HfZrSe2Te2 [C2/m], sheet, 1 layer
functional: PBE+D3(BJ)
energy of cleavage: 0.5 J m-2

BiSbTe3 [R3m], 2D sheet, 1 layer
functional: HSE06+D3(BJ)
theoretical VBM–CBM gap: 1.2 eV

(110)-oriented gallium(III) antimonide-I surface, 8.8 Å film
functional: GGA-PBEsol
remark: doubtful: it includes the strain energy of another functional's geometry
γ_surf: 0.6 J m-2

(11-20)-oriented potassium bismuthate surface [R-3c], 6.0 Å film
functional: HSE06@PBE
electron affinity: 5.8 eV

ordered Zn0.5Cd0.5Al2O4 [F-43m]
functional: AM05
mean atomic volume: 10 Å3/atom

LiSbTi2O6 [R3]
functional: GGA-PBE
mean atomic volume: 12 Å3/atom

MgHf2O5 [Cmcm]
functional: PBE0@PBE
theoretical E_g^dir: 7.216 eV

MnBi2Te4 [R-3m], neutral missing Te atom (3-fold site), under +3% of biaxial strain in the (0001) plane, 28-atom cell
functional: rev-vdW-DF2
average nearest-neighbor outward relaxation at the defect site: -0.199 Å
maximum atomic displacement in the host lattice: 0.425 Å

ordered Al0.2Sc0.8N [I4/m], N-site C (next to 2 Al and 4 Sc), 1 in 15
functional: r2SCAN meta-GGA
substitutional energy: 4.1 eV

(110)-oriented tetragonal lanthanum carbide surface [I4/mmm], 5.5 Å film
functional: r2SCAN meta-GGA
electronic density of states near the Fermi level (within about 0.2 eV): 0.284 states/eV per atom

(010)-oriented copper indium ditelluride surface [C2/m], 6.2 Å film
functional: GGA-PBE
E_vac − E_F: 4.5 eV

SnCrTe3, 2D sheet
functional: SCAN
ionisation energy: 4.8 eV

ordered Hf0.25Zr0.25Ti0.5Si2 [C222], neutral missing Ti atom, 36-atom cell, from the pure elements
functional: PET-OMat-S (machine-learned potential)
formation energy E_f: 3.9 eV

(11-20)-oriented ThPd2H2 surface [P6/mmm], 9.2 Å film
functional: GGA-PBEsol
γ_surf: 1.3 J m-2

4H-tin(IV) sulfide
functional: PBE0@PBE
theoretical E_g^dir: 2.914 eV
measured: SnS2 (CdI2 type, P-3m1): smallest direct gap = 2.88 eV (single crystal, forbidden direct transitions, optical absorption)

ordered Ga0.5Al0.5P0.25As0.75 [P-4m2], P-site Se, 1 in 4
functional: r2SCAN meta-GGA
a: 4.006 Å
c lattice constant: 11.18 Å
average bond length at the dopant site (4 nearest neighbors): 2.549 Å
per-atom volume change ΔV/V_0: 0.986 %